DFT results

When Cs2PbPuSe4 [P2/m] is calculated with r2SCAN+rVV10, the valence-band separation Ev1 − Ev2 within the VBM spin channel is 0.31 eV.
We ran r2SCAN meta-GGA on HfFeH3 [Cmcm] and found that its valence-band separation Ev1 − Ev2 within the VBM spin channel is 0.08 eV.
When MnRhVO6 [P-31c] is calculated with r2SCAN+U, the valence-band separation Ev1 − Ev2 within the VBM spin channel is 0.00 eV.
When KMnBr2Cl [P4/mmm] is calculated with r2SCAN+U+rVV10, the valence-band separation Ev1 − Ev2 within the VBM spin channel is 0.01 eV.
When Ce(H2PO2)3·H2O [P-1] is calculated with r2SCAN+rVV10, the valence-band separation Ev1 − Ev2 within the VBM spin channel is 0.00 eV.
We ran r2SCAN+rVV10 on K2Ag2NpSe4 [C2/m] and found that its valence-band separation Ev1 − Ev2 within the VBM spin channel is 0.41 eV.
We ran r2SCAN+rVV10 on CsPuCl6 [P-31c] and found that its valence-band separation Ev1 − Ev2 within the VBM spin channel is 0.00 eV.
We ran r2SCAN+rVV10 on K2TcI4Br2 [C2/m] and found that its valence-band separation Ev1 − Ev2 within the VBM spin channel is 0.19 eV.
When LuFePoO6 [P-31c] is calculated with r2SCAN+U, the valence-band separation Ev1 − Ev2 within the VBM spin channel is 0.00 eV.
We ran r2SCAN+rVV10 on RbCdPdBr6 [C2] and found that its valence-band separation Ev1 − Ev2 within the VBM spin channel is 0.70 eV.
When YVO3 [P63cm] is calculated with r2SCAN+U, the valence-band separation Ev1 − Ev2 within the VBM spin channel is 0.01 eV.
We ran r2SCAN meta-GGA on Cs2GdYO4 [P-3m1] and found that its valence-band separation Ev1 − Ev2 within the VBM spin channel is 0.00 eV.